r2SCAN+rVV10 on rev-vdW-DF2 geometries run on bare monoclinic ZrO2(-111) substrate, ordered monolayer of the thiol C11H24OS (R-SH → RS* + H*, R = 11-hydroxyundecyl, H* on a surface anion), 4.51 molecules per nm², 2 per cell (remark: this kind of calculation missed its lab check; such changes were mostly too negative; protons moved, so the layer isn't quite the equation's product) finished: change in work function on coating (the step in the vacuum level, with no band bending) = 0.09 eV
optB88-vdW on rev-vdW-DF2 geometries run on (111) face of bare nickel, ordered monolayer of the thiol C11H24S (R-SH → RS* + ½ H2, R = undecyl), 4.81 molecules per nm², 1 per cell (remark: this kind of calculation missed its lab check; such changes were mostly too negative; noisy by about 0.05 eV) finished: change in work function on coating = -1.75 eV
optB88-vdW on rev-vdW-DF2 geometries run on (111) face of bare aluminum, ordered monolayer of the phosphonic acid C6H7O3P (R-PO(OH)2 → RPO3* + H2, R = phenyl), 4.84 molecules per nm², 2 per cell (remark: this kind of calculation missed its lab check; such changes were mostly too negative; noisy by about 0.05 eV; a thicker slab binds a little more weakly; the molecules pull a cation off the surface, and may etch it) finished: change in work function on coating = -1.74 eV
r2SCAN+rVV10 on rev-vdW-DF2 geometries run on bare GaN(10-10), ordered monolayer of the carboxylic acid C13H10O2 (R-COOH → RCOO* + H*, R = biphenyl-4-yl, H* on a surface anion), 3.04 molecules per nm², 1 per cell (remark: this kind of calculation missed its lab check; such changes were mostly too negative) finished: change in work function on coating (the step in the vacuum level, with no band bending) = -1.50 eV
rev-vdW-DF2 run on bare rutile SnO2(110), ordered monolayer of the carboxylic acid C9H18O2 (R-COOH → RCOO* + H*, R = octyl, H* on a surface anion), 3.11 molecules per nm², 2 per cell (remark: this kind of calculation missed its lab check; sensitive to the slab's thickness; such changes were mostly too negative) finished: change in work function on coating (the step in the vacuum level, with no band bending) = -1.77 eV
optB88-vdW on rev-vdW-DF2 geometries run on (111) face of bare iridium, ordered monolayer of the alcohol C12H26O (R-OH → RO* + ½ H2, R = dodecyl), 5.24 molecules per nm², 1 per cell (remark: this kind of calculation missed its lab check; such changes were mostly too negative; noisy by about 0.05 eV) finished: change in work function on coating = -1.19 eV
rev-vdW-DF2 run on bare CoSi2(111), ending in a Si-Co-Si trilayer, ordered monolayer of the amine C12H27N (R-NH2 → RNH2*, R = dodecyl), 3.28 molecules per nm², 2 per cell (remark: this kind of calculation missed its lab check; such changes were mostly too negative) finished: change in work function on coating = -2.77 eV
optB88-vdW on rev-vdW-DF2 geometries run on clean TiN(100), ordered monolayer of the carboxylic acid C12H24O3 (R-COOH → RCOO* + ½ H2, R = 11-hydroxyundecyl), 3.74 molecules per nm², 1 per cell (remark: this kind of calculation missed its lab check; such changes were mostly too negative; noisy by about 0.05 eV) finished: change in work function on coating = 0.66 eV
rev-vdW-DF2 run on (110) face of bare tungsten, ordered monolayer of the thiol C18H38S (R-SH → RS* + ½ H2, R = octadecyl), 4.04 molecules per nm², 2 per cell (remark: this kind of calculation missed its lab check; such changes were mostly too negative) finished: change in work function on coating = -2.18 eV
optB88-vdW on rev-vdW-DF2 geometries run on bare rutile GeO2(110), ordered monolayer of the phosphonic acid C8H19O3P (R-PO(OH)2 → RPO3H* + H*, R = octyl, H* on a surface anion), 3.74 molecules per nm², 2 per cell (remark: this kind of calculation missed its lab check; sensitive to the slab's thickness; such changes were mostly too negative; a proton has passed between the heads, so the equation gives their average form) finished: change in work function on coating (the step in the vacuum level, with no band bending) = -2.32 eV
r2SCAN+rVV10 on rev-vdW-DF2 geometries run on clean RuAl(110), ordered monolayer of the carboxylic acid C5H10O2 (R-COOH → RCOO* + ½ H2, R = butyl), 3.19 molecules per nm², 2 per cell (remark: this kind of calculation missed its lab check; r2SCAN+rVV10's magnetism here may be an artefact; such changes were mostly too negative) finished: change in work function on coating = -1.20 eV
optB88-vdW on rev-vdW-DF2 geometries run on (0001) face of bare cobalt, ordered monolayer of the phosphonic acid C11H26NO3P (R-PO(OH)2 → RPO3H* + ½ H2, R = 11-aminoundecyl), 3.81 molecules per nm², 1 per cell (remark: this kind of calculation missed its lab check; such changes were mostly too negative; noisy by about 0.05 eV) finished: change in work function on coating = -2.40 eV
BEEF-vdW on rev-vdW-DF2 geometries run on tetragonal W2N of β-Mo2N type, bare (001) surface, ordered monolayer of the thiol C10H5F17S (R-SH → RS* + ½ H2, R = 1H,1H,2H,2H-perfluorodecyl), 2.73 molecules per nm², 1 per cell (remark: this kind of calculation missed its lab check; such changes were mostly too negative) finished: change in work function on coating = 0.76 eV
r2SCAN+rVV10 on rev-vdW-DF2 geometries run on pristine anatase TiO2(101), ordered monolayer of the alcohol C8H18O (R-OH → RO* + H*, R = octyl, H* on a surface anion), 3.45 molecules per nm², 2 per cell (remark: this kind of calculation missed its lab check; such changes were mostly too negative; protons moved, so the layer isn't quite the equation's product) finished: change in work function on coating (the step in the vacuum level, with no band bending) = -1.84 eV
optB88-vdW on rev-vdW-DF2 geometries run on (111) face of bare rhodium, ordered monolayer of the thiol C11H24S (R-SH → RS* + ½ H2, R = undecyl), 4.02 molecules per nm², 1 per cell (remark: this kind of calculation missed its lab check; such changes were mostly too negative; noisy by about 0.05 eV) finished: change in work function on coating = -1.56 eV
r2SCAN+rVV10 on rev-vdW-DF2 geometries run on (100) face of bare copper, ordered monolayer of the carboxylic acid C12H22O2 (R-COOH → RCOO* + ½ H2, R = undec-10-enyl), 3.94 molecules per nm², 1 per cell (remark: this kind of calculation missed its lab check; such changes were mostly too negative) finished: change in work function on coating = -0.51 eV
BEEF-vdW on rev-vdW-DF2 geometries run on H-terminated Ge(111) (one H per surface Ge atom), ordered monolayer of the alkene C14H28 (Ge-H* + R-CH=CH2 → Ge-CH2CH2R*, R = dodecyl), 3.61 molecules per nm², 1 per cell (remark: this kind of calculation missed its lab check; such changes were mostly too negative) finished: change in work function on coating (the step in the vacuum level, with no band bending) = -0.73 eV
BEEF-vdW on rev-vdW-DF2 geometries run on (111) face of bare gold, ordered monolayer of the phosphonic acid C12H24F3O3P (R-PO(OH)2 → RPO3H* + ½ H2, R = 12,12,12-trifluorododecyl), 3.92 molecules per nm², 2 per cell (remark: this kind of calculation missed its lab check; such changes were mostly too negative; without the herringbone reconstruction) finished: change in work function on coating = 0.72 eV
BEEF-vdW on rev-vdW-DF2 geometries run on bare Ag(111), ordered monolayer of the thiol C11H25NS (R-SH → RS* + ½ H2, R = 11-aminoundecyl), 3.97 molecules per nm², 2 per cell (remark: this kind of calculation missed its lab check; without the metal adatoms that real thiolates bind; such changes were mostly too negative) finished: change in work function on coating = -0.48 eV
BEEF-vdW on rev-vdW-DF2 geometries run on bare Ru(0001), ordered monolayer of the carboxylic acid C7HF5O2 (R-COOH → RCOO* + ½ H2, R = pentafluorophenyl), 3.17 molecules per nm², 2 per cell (remark: this kind of calculation missed its lab check; such changes were mostly too negative) finished: change in work function on coating = 0.14 eV
rev-vdW-DF2 run on clean AlN(10-10), ordered monolayer of the carboxylic acid C7HF5O2 (R-COOH → RCOO* + H*, R = pentafluorophenyl, H* on a surface anion), 2.59 molecules per nm², 2 per cell (remark: this kind of calculation missed its lab check; such changes were mostly too negative) finished: change in work function on coating (the step in the vacuum level, with no band bending) = -0.75 eV
optB88-vdW on rev-vdW-DF2 geometries run on bare tetragonal SrTiO3(001), TiO2-ended, ordered monolayer of the carboxylic acid C11H5F17O2 (R-COOH → RCOO* + H*, R = 1H,1H,2H,2H-perfluorodecyl, H* on a surface anion), 2.2 molecules per nm², 2 per cell (remark: this kind of calculation missed its lab check; such changes were mostly too negative) finished: change in work function on coating (the step in the vacuum level, with no band bending) = -0.27 eV
rev-vdW-DF2 run on clean RuO2(110), ordered monolayer of the sulfonic acid C4H10O3S (R-SO3H → RSO3* + H*, R = butyl, H* on a surface anion), 5.1 molecules per nm², 2 per cell (remark: this kind of calculation missed its lab check; r2SCAN+rVV10's magnetism here may be an artefact; such changes were mostly too negative; not every molecule is bonded to the surface; without spin, though the layer may be magnetic) finished: change in work function on coating = 0.34 eV
optB88-vdW on rev-vdW-DF2 geometries run on 4H-SiC(0001), with one OH on each top Si atom, ordered monolayer of the aminosilane C10H17NSi (O-H* + R-SiMe2(NMe2) → O-SiMe2R* + HNMe2, R = phenyl), 2.04 molecules per nm², 1 per cell (remark: this kind of calculation missed its lab check; on the hexagonally stacked one of this polytype's two terraces; such changes were mostly too negative; the uncoated slab has two close forms, which differ in work function; the reference surface relaxed to a lower form) finished: change in work function on coating (the step in the vacuum level, with no band bending) = -0.36 eV